Simulation summary

Compound & System & Functional & Remark & Rising-edge energy at 0.25 Mb in the O K-edge absorption spectrum [eV] & O K-edge XAS centroid (528–548 eV) [eV] & Position of the 1st of 3 absorption peaks at the O K edge [eV] & Energy of the 2nd of 3 peaks in the O K-edge XANES [eV] & O K-edge absorption peak energy (3rd of 3 peaks) [eV] \\
\hline
amorphous form of InGaZnO4 & O atom (neighbours Zn at 1.89 Å (which has 3 O), Zn at 1.98 Å (4 O), Zn at 2.00 Å (4 O), Zn at 2.00 Å (4 O)), defect-free, melt-quenched sample 1, broadened by 1 eV, energy scale aligned to the experimental peak of ZnO & r2SCAN with a full core hole & such values missed their lab check; a learned potential made the glass & 531.88 & 538.73 & 535.3 & 537.8 & 545.3 \\